First-principles data

Crystal; Space group; Case; Method; Remark; Work function Φ [eV]
MgLaRhSi2; I-4m2; (100) surface, 10.3 Å film; LDA; -; 3.8
CaGe3; -; slab model of the (101) surface, approximately 13 Å thick, with Sn on the outermost Ge sites; r2SCAN; -; 4.2
Ti2NiAl3; -; (10-10) film, about 9 Å thick (on the ordered crystal's own axes), with Cu for the outermost Al; r2SCAN; doubtful; 3.8
NbPt3; -; (100) film, about 9 Å thick; rMS-RPBEl; -; 4.9
UNi2In; Fm-3m; (110) surface, 4.5 Å film; PBEsol; -; 3.2
MnAsSe4; -; neutral Mn monovacancy in a sheet, 36-atom supercell; LDA; -; 5.8
RhNiCuGa; F-43m; (110) slab, 8.2 Å thin film; r2SCAN; -; 4.9
Ba8Au2P; C2/m; (100) surface, 19.9 Å film; r2SCAN; -; 2.4
TaMn; Pm-3m; (110) slab, 12.8 Å thin film; HISS; doubtful; 4.9
LaPtAuAl2; -; (100) film, about 9 Å thick (on the ordered crystal's own axes), with Mg for the outermost Al; PBEsol; -; 3.7
LaPd6Te2; I4mm; (100) slab, 8.2 Å thin film; HSE06; -; 4.2
TiAuAl; F-43m; (110) slab, 10.7 Å thin film; r2SCAN; -; 4.2
MgLaPd2Ge2; -; slab model of the (10-10) surface, thickness: approx. 8 Å, indexing: ordered cell, substitution: Ni for outermost Pd; TM; -; 3.7
AuCuIn; -; slab model of the (001) surface, thickness: approx. 14 Å, indexing: ordered cell, substitution: Al for outermost In; HSE06; doubtful; 4.5
La3Bi2Se; -; slab model of the (10-10) surface, thickness: approx. 12 Å, indexing: ordered cell, substitution: As for outermost Bi; PBEsol; -; 3.0
Cr3N2; -; (0001) film, about 7 Å thick, with C for the outermost N; HSE03; -; 6.1